Task: estimate the rev-vdW-DF2 result for O2* → 2 O* over diene-covered Ru(10-15) at a dmbd density of 1.2 nm⁻² (1.69 nm² cell, dmbd: 2,3-dimethylbutadiene) (remark: this method missed its lab check on clean surfaces' barriers; the clean surface's value is doubtful; the clean surface's cell may differ in width).
Answer: TS energy shift, covered minus clean surface, gas-referenced -0.07 eV